First-principles data

| formula | symmetry | case | theory | remark | result |
|---|---|---|---|---|---|
| Pd6Mn5Fe | C2/m | - | PBEsol | not the ground state | calculated energy gap 0.00 eV |
| Y4C3 | I-43d | - | GLLB-SC | - | hole effective mass (harmonic mean over directions) 0.301 m₀ |
| K2AlF6 | P-3m1 | at 15 GPa | PBEsol | - | density of states within about 0.2 eV of the Fermi energy 1.214 states/eV per atom; G_Hill 30.60 GPa; isotropic Young's modulus in the Voigt–Reuss–Hill (VRH) scheme 83.89 GPa; second-order elastic constant C11 151.8 GPa; second-order elastic constant C12 88.90 GPa; second-order elastic constant C13 87.74 GPa |
| TaMo2N3 | R32 | - | PET-MAD-S 1.6 (machine-learned potential) | - | ΔE_f -0.73 eV per atom |